First-principles data

bond-order (force field) predicts that zinc-blende CdSe [F-43m] (-1% biaxial strain in the (110) plane) (remark: without LO-TO splitting) has a maximum zone-center phonon frequency (no LO-TO splitting) of 231 cm^-1. In the lab, unstrained CdSe (zincblende, F-43m) shows a zone-centre TO phonon of 169 cm⁻¹ (300 K).

WC gives Nb [Fddd, No. 70] a D(E) averaged from about 0.2 eV below to about 0.2 eV above EF of 1.105 states/eV per atom and an average Fermi velocity of 5.645 10⁵ m/s.

HSE06 predicts that C40 MoSi2 (+1.8% shear strain between [1-100] and [0001]) has a calculated band gap of 0.53 eV.

LDA predicts that ZnCd2SeTe2 [P3m1, No. 156] has a softest optical mode frequency at q = 0 (negative if unstable) of 26.27 cm^-1.

PBEsol gives Zn2SiO4 [I-42d, No. 122] (at 3 GPa) a calculated Eg (direct) of 2.913 eV. Experiment gives Zn2SiO4 (willemite, R-3) at ambient pressure a band gap of 5.4 eV.

PBEsol gives SrPt2ZnAl [I-4m2, No. 119] a formation energy per atom of -0.79 eV atom⁻¹.

r2SCAN gives Sn2ZrS3Te3 [P3m1, No. 156] (remark: doubtful: it includes the strain energy of another functional's geometry) a formation energy per atom of -0.65 eV atom⁻¹.

RPA@r²SCAN predicts that cubic HgF2 has a formation energy per atom of -1.49 eV atom⁻¹. Experiment gives it a formation enthalpy of -405 kJ/mol (298 K).

rev-vdW-DF2 gives LiSnSb [P3m1, No. 156] a formation energy per atom of -0.21 eV atom⁻¹.

WC gives Ag4Al [Immm] (at 10 GPa) a cell volume per atom of 15.3 Å³/atom.

PET-OMAD-S (machine-learned potential) predicts that MgRh2Al [P4/mmm, No. 123] has a GH of 91.45 GPa, a Young's modulus E in the Hill approximation of 230.8 GPa, a C11 of 287.4 GPa, a C12 of 90.69 GPa, a C13 of 105.8 GPa and a C33 of 273.8 GPa.

LDA gives In2Ga2AlAs5 [Imm2, No. 44] (remark: doubtful: it includes the strain energy of another functional's geometry) a formation energy per atom of -0.30 eV atom⁻¹.

PET-OMat-S (machine-learned potential) predicts that AgLaRu2Ge2 [P4mm, No. 99] has a C44 of 8.11 GPa and a ν (Hill average) of 0.371.

DSH predicts that Mg3Ga2O6 [R3m, No. 160] has a calculated Eg (direct) of 6.059 eV.

BEEF-vdW predicts that ScGaTe3 [Cmc21, No. 36] has a formation energy per atom of -0.77 eV atom⁻¹.

SevenNet-l3i5 (machine-learned potential) predicts that CdGdNiGe2 [F222, No. 22] has a highest phonon frequency at q = 0 for the cell used in the calculation of 245.3 cm^-1.